tetragonal Ge<sub>3</sub>Mo<sub>5</sub> (space group I4/mcm, No. 140)
functional: DFT-r2SCAN
volume: 15.0 Å³/atom

tetragonal Mg<sub>3</sub>O<sub>4</sub>Zn (space group P4/mmm, No. 123)
functional: GW (G0W0 from PBE)
calculated band gap: 4.63 eV

monoclinic Cd<sub>5</sub>Hg<sub>3</sub>Te<sub>8</sub> (space group Pm, No. 6), Pm site ordering, fraction of unlike pairs = 33%
functional: PET-OMat-S (machine-learned potential)
volume: 36.6 Å³/atom

Mg2Cd3Hg3Te8 (space group P222)
functional: DFT-PBE
calculated smallest direct gap: 0.387 eV

tetragonal NbO<sub>4</sub>Zr (space group P4/mmm, No. 123)
functional: DFT-PBEsol
density of states within about 0.2 eV of the Fermi level: 0.715 states/eV per atom

orthorhombic Cu<sub>11</sub>EuLaMg (space group Pmc2<sub>1</sub>, No. 26)
functional: PBE+U
lattice constant a: 5.228 Å
lattice constant b: 10.38 Å
lattice constant c: 8.226 Å

rhombohedral Br<sub>3</sub>I<sub>3</sub>Sc<sub>2</sub> (space group R3, No. 146)
functional: vdW-DF-cx
mean electron mass: 1.69 m_e

orthorhombic F<sub>6</sub>KNiV (space group Imma, No. 74)
functional: PBE+U
lattice constant a: 7.244 Å
lattice constant b: 7.515 Å
lattice constant c: 10.41 Å

antiperovskite Fe<sub>3</sub>MnN, -1% axial strain in the [110] direction
functional: DFT-PBEsol
density: 7.452 g/cm³
mean distance to the nearest neighbour: 2.025 Å
shortest distance from N to its first shell of neighbours: 1.873 Å
longest distance from N to its first shell of neighbours: 1.877 Å
mean transverse strain: 0.417 %

As<sub>2</sub>Se<sub>3</sub>, nanosheet, +1.6% equibiaxial in-plane strain
functional: DFT-PBEsol
electron affinity: 3.80 eV

trigonal Cd<sub>2</sub>PbSe<sub>3</sub> (space group P-3m1, No. 164)
functional: PET-MAD-S 1.6 (machine-learned potential)
elastic constant C44: 30.79 GPa
Poisson's ratio (Hill average): 0.304
longitudinal speed of sound in a polycrystal: 3.581 km/s
transverse speed of sound in a polycrystal: 1.901 km/s
elastic Debye temperature: 216.4 K

β-Si3N4 (space group P63/m)
functional: PBEsol+D3(BJ)
calculated band gap: 4.03 eV
experiment: Si3N4 (γ, spinel, Fd-3m): band gap 5.05 eV

fcc Al, (001) in-plane biaxial strain of +2%, no out-of-plane cell relaxation
functional: MEAM (force field)
energy relative to the unstrained cell: 6.577 meV/atom
mean in-plane stress, positive in tension: 3.042 GPa

rhombohedral CdPbTe<sub>2</sub> (space group R-3m, No. 166), (0001) plane strained biaxially by +0.5%
functional: DFT-PBE
volume: 31.8 Å³/atom

Ge3Sn (space group P-4m2)
functional: WC
density of states within about 0.2 eV of the Fermi level: 0.068 states/eV per atom

tetragonal BaTiO3 (space group P4mm)
functional: PBE0
calculated band gap: 3.93 eV
experiment: band gap 3.3 eV (tetragonal)